DFT results

PBE+D3(BJ) run on InAgSe2 (#156) finished: near-Fermi-level density of states (DOS, window half-width ≈ 0.2 eV) = 0.180 states/eV per atom
r²SCAN+D3(BJ) run on 4H-Ag (P63/mmc) finished: near-Fermi-level density of states (DOS, window half-width ≈ 0.2 eV) = 0.267 states/eV per atom, average vF = 14.27 10⁵ m/s
GGA-PBE run on Ta2Co (I4/mcm), (101) surface, 3.9 Å film finished: near-Fermi-level density of states (DOS, window half-width ≈ 0.2 eV) = 1.305 states/eV per atom
GGA-PBE run on GaLi2PTe, (110) film, about 10 Å thick (on the ordered crystal's own axes), with Ag for the outermost Li finished: near-Fermi-level density of states (DOS, window half-width ≈ 0.2 eV) = 0.300 states/eV per atom